Task: estimate the DD-RSH-CAM result for orthorhombic GeS (Pnma, No. 62) (+3% shear strain between [010] and [100]).
Answer: calculated energy band gap 1.70 eV
In experiments on unstrained GeS (Pnma), the band gap is 1.7 eV (approximate value).

Task: estimate the DFT (LDA) result for ordered In₀.₅Al₀.₅N (R3̄m, No. 166) (at 7.5 GPa).
Answer: calculated energy band gap 2.03 eV
As measured, In0.5Al0.5N (alloy, wurtzite, P63mc) has an optical gap of 2.56 eV (film, sputtered on sapphire, degenerate n-type 10^20-10^21 cm-3, Burstein-Moss shifted).

Task: estimate the optB88-vdW result for Ga2AlNSb2 (P3m1).
Answer: calculated energy band gap 0.00 eV

Q: What does SCAN+rVV10 give for Ba2ScAgO4 (P4/mmm)?
A: The calculated energy band gap is 2.24 eV.

Task: estimate the hybrid DFT (HSE06) result for HfAuCu4 (F-43m) (+2% biaxial strain in the (001) plane, other dimensions held).
Answer: calculated energy band gap 0.00 eV

Task: estimate the hybrid DFT (HSE06) result for LaLu₅Bi₂O₆ (Cm, No. 8).
Answer: calculated energy band gap 0.43 eV

Q: What does v2-sregTM give for Ti₂WMoS₂Se₆ (Pmm2, No. 25) (-2% biaxial strain in the (010) plane)?
A: The calculated energy band gap is 0.00 eV.

Task: estimate the DFT (PBEsol) result for Ti6IrBi (Pm-3) (+0.5% biaxial strain in the (001) plane).
Answer: calculated energy band gap 0.00 eV

Task: estimate the HISS result for ordered Cd₀.₇₅Zn₀.₂₅Se (I4̄2m, No. 121).
Answer: calculated energy band gap 2.07 eV

Task: estimate the WC result for Sc₂PdCu (P4/mmm, No. 123) (on the lattice of Sc2PdAg).
Answer: calculated energy band gap 0.00 eV

Q: What does DFT (r2SCAN) give for Ga5P4Sb (R3m) (at 3 GPa)?
A: The calculated energy band gap is 0.27 eV.

Q: What does hybrid DFT (HSE06) give for LiAgSe (Cmme) (on the lattice of LiAgS)?
A: The calculated energy band gap is 2.29 eV.